Computed values

We ran DFT (PBEsol) on CoNi3 (space group R-3m) and found that its volume is 10.4 Å³ per atom.
We ran SevenNet-0 (machine-learned potential) on ordered InGa0.5Al0.5S3 (space group R3) and found that its elastic constant C44 is 9.53 GPa, its Poisson's ratio (Hill average) is 0.397, its longitudinal speed of sound in a polycrystal is 4.632 km/s, its transverse speed of sound in a polycrystal is 1.913 km/s and its elastic Debye temperature is 235.9 K.
When TaWC (space group C2/m) (-3.6% biaxial strain in the (001) plane, other dimensions held) is calculated with DFT (PBE), the density of states within about 0.2 eV of the Fermi level is 0.340 states/eV per atom, the energy relative to the unstrained cell is 87.39 meV/atom and the mean in-plane stress, positive in tension is -31.58 GPa.
We ran GFN1-xTB (tight binding) on RuPtNi6Si8 (space group Pm) (remark: doubtful: it relaxed to a cell whose proportions differ from the given one's by over 8%) and found that its volume is 14.3 Å³ per atom.
We ran DFT (PBEsol) on a free-standing 2D crystal of molybdenum ditelluride (+2.4% uniaxial strain along a shortest lattice vector) and found that its mean distance to the nearest neighbour is 2.695 Å, its height between the outermost atoms is 3.580 Å, its shortest distance from Mo to its first shell of neighbours is 2.695 Å, its longest distance from Mo to its first shell of neighbours is 2.712 Å and its transverse strain in the plane is -0.542 %.
We ran HSE06 hybrid DFT on a free-standing 2D crystal of lead chloride (+1% uniaxial strain along a shortest lattice vector) and found that its theoretical smallest direct gap is 4.747 eV.
When Cu2CdSnO4 (space group P-3m1) (at 20 GPa) is calculated with MACE-MPA-0 (machine-learned potential), the volume is 12.9 Å³ per atom.
We ran HSE06@PBE on a free-standing 2D crystal of gallium telluride (on the lattice of GaSe) and found that its theoretical band gap is 1.32 eV.
When Al2B4N5P (space group P3m1) is calculated with rev-vdW-DF2 (remark: doubtful: the gap is so narrow that the bands may be inverted), the mean electron mass is 0.19 electron masses.
We ran DFT (PBE) on ordered Mg0.5Zn0.5SiO3 (space group Pmc21) (on the lattice of MgZnGe2O6) and found that its mean electron mass is 0.28 electron masses.
We ran DFT (PBEsol) on BaCoF4 (space group Cmc21) (+1% biaxial strain in the (001) plane, other dimensions held) and found that its theoretical band gap is 0.19 eV.
We ran DFT (PBE) on a free-standing 2D crystal of Hf6S10TeSe (+2% biaxial strain in its plane) and found that its electron affinity is 4.94 eV.